Calculated properties

formula, space group, functional, remark, highest Γ-point phonon frequency [cm-1]
AuCo₂Sn₂, Pmma, MACE-MPA-0 (machine-learned potential), without LO-TO splitting, 224
Ba₃ZnP₂O, P4/mmm, SevenNet-l3i5 (machine-learned potential), without LO-TO splitting, 396
Ba₂SrTi₃O₉, Cm, SevenNet-l3i5 (machine-learned potential), without LO-TO splitting, 740
SrAg₄Zn, P6̄m2, GGA-PBEsol, without LO-TO splitting, 196
Cs₂NbBr₂I₄, I4/mmm, GGA-PBEsol, without LO-TO splitting, 232
La₂TiZnAs₂O₂, P4̄m2, GGA-PBEsol, without LO-TO splitting, 431
CsKPdSe₂, Imm2, GGA-PBEsol, without LO-TO splitting, 235
Si₂HfVN₄, R3m, PET-OMat-S (machine-learned potential), without LO-TO splitting, 680
YNaO₂, P6₃/mmc, GGA-PBEsol, without LO-TO splitting, 585
LuBiSi₂O₇, C2, MACE-MPA-0 (machine-learned potential), without LO-TO splitting, 1024
LaIrPd, Imma, PET-MAD-S 1.6 (machine-learned potential), without LO-TO splitting, 209
KBiSTe, R3m, SevenNet-0 (machine-learned potential), without LO-TO splitting, 190
Sr₂ZrSnO₆, P2₁/c, rigid-ion Morse (force field), without LO-TO splitting, 890
Sc₂InP, R3̄m, MACE-MPA-0 (machine-learned potential), without LO-TO splitting, 337
W₄Se₅O₃, Cm, PET-MAD-S 1.6+D3(BJ) (machine-learned potential), without LO-TO splitting, 576
Sn₆SiO₈, F4̄3m, SevenNet-0 (machine-learned potential), without LO-TO splitting, 733
Li2TiBr6, P-31m, MACE-MPA-0+D3(BJ) (machine-learned potential), without LO-TO splitting, 315
Ni₃Al₅, C2/m, EAM (force field), without LO-TO splitting, 394
Pb2SeTe, P4/mmm, r²SCAN, without LO-TO splitting, 78
SnSi₅, R32, GFN1-xTB (tight binding), without LO-TO splitting, 457
ZrTa₂SiC₄, R3m, PET-OMat-S (machine-learned potential), without LO-TO splitting, 674
InAl₄P₄As, Imm2, SevenNet-l3i5 (machine-learned potential), without LO-TO splitting, 416
Pd₂CuSn, Pmma, PET-MAD-S 1.6 (machine-learned potential), without LO-TO splitting, 192
Mg₃Cd₃SSe₅, P3m1, PET-OMat-S (machine-learned potential), without LO-TO splitting, 350